DFT results

AgCdHgAlTe4 (space group I-4) was studied in DFT-PBEsol, where its volume equals 32 Å³ per atom.
orthorhombic CuLa<sub>2</sub>NiSi<sub>4</sub> (space group Amm2) was studied in DFT-PBEsol, where its density of states within about 0.4 eV of the Fermi level equals 0.318 states/eV per atom.
A (010)-oriented surface of orthorhombic AsCoMg (space group Pnma) (thickness t = 7.9 Å) was studied in HISS, where its ionization potential equals 4.6 eV.
A neutral Lu vacancy (11-fold site) in Lu4B3C4 (space group P2/m) (44-atom cell) was studied in DFT (r2SCAN), where its density of states within about 0.4 eV of the Fermi level equals 0.200 states/eV per atom.
Within DFT-PBEsol, the La<sub>Ca</sub> defect in tetragonal CaO<sub>4</sub>Ru (space group I4<sub>1</sub>/amd) (substituted fraction x = 1/6) (remark: doubtful) is found to have a net spin moment of the cell of 0.010 μB and a largest spin moment on one atom of 0.788 μB.
The Hf<sub>Sc</sub> defect in monoclinic In<sub>2</sub>N<sub>4</sub>ScY (space group C2/m) (substituted fraction x = 1/4) was studied in vdW-DF-cx (remark: doubtful: it includes the strain energy of another functional's geometry), where its substitution energy equals 0.3 eV.
Within MS-B86bl, a (001)-oriented surface of monoclinic Ag<sub>3</sub>S<sub>3</sub>Te (space group P2<sub>1</sub>/m) (thickness t = 8.1 Å) is found to have a density of states within about 0.2 eV of the Fermi level of 0.304 states/eV per atom.
Within vdW-DF-cx, a (11-20)-oriented surface of AlB2-type BaGa<sub>2</sub> (thickness t = 17.5 Å) (remark: doubtful: it includes the strain energy of another functional's geometry) is found to have a surface energy of 1.0 J/m².
Within RS-DDH, the Zn<sub>Sc</sub>[0] defect (4-fold site) in rhombohedral O<sub>4</sub>Sc<sub>2</sub>Zn (space group R3m) (28-site supercell) is found to have a computed widest gap near the Fermi level of 4.298 eV, a computed gap between filled and empty levels of 0.000 eV, a net spin moment of the cell of 1 μB and a largest spin moment on one atom of 0.155 μB.
A (110)-oriented surface of tetragonal RuTi<sub>2</sub>W (space group P4/mmm) (thickness t = 10.9 Å) was studied in DFT (r2SCAN), where its work function equals 4.5 eV.
AgTaN2 (space group #122) was studied in HSE12s, where its volume equals 15 Å³ per atom.
Within DFT (r2SCAN), a (001) slab of NaS<sub>2</sub>Sb (≈11 Å thick, Na → Ag substitution at the outermost Na sites) is found to have an electron affinity of 4.7 eV.
Within r²SCAN+D3(BJ), cubic AuInSn (space group F-43m) (remark: doubtful) is found to have a density of states within about 0.4 eV of the Fermi level of 0.287 states/eV per atom.
Within DFT-PBEsol, monoclinic BiCa<sub>2</sub>F (space group P2<sub>1</sub>/c) is found to have a volume of 26 Å³ per atom.
Within DFT-PBEsol, orthorhombic ordered Ga<sub>0.6</sub>Al<sub>0.4</sub>P (space group Imm2) is found to have an energy of formation of -0.5 eV per atom.
A (10-10)-oriented surface of hexagonal HfSc<sub>2</sub>Zn<sub>6</sub> (space group P6/mmm) (thickness t = 6.4 Å) was studied in HISS (remark: doubtful: it includes the strain energy of another functional's geometry), where its surface energy equals 1.6 J/m².